compound & symmetry & system & method & substitutional energy [eV] \\
\hline
CuHg2BSe4 & I-4 & cadmium dopant on a copper site (Cd_Cu), sublattice concentration 1/5 & r²SCAN+SOC & -0.02 \\
Mg5Sb & Cmmm & manganese dopant on a magnesium site (Mn_Mg) (site 2 of 3), sublattice concentration 1/30 & DFT (r2SCAN) & 0.24 \\